Simulation summary

r2SCAN predicts that an O atom (bonded to 1 Ga and 3 Zn at 1.89 to 2.14 Å) in a-InGaZnO₄ obtained at a quenching rate of 270 K ps⁻¹ (undefected host, quenched structure no. 5) (remark: such values missed their lab check; a learned potential made the glass) has a ¹⁷O quadrupole coupling constant (C_Q) of -3.27 MHz and a η_Q of 0.40.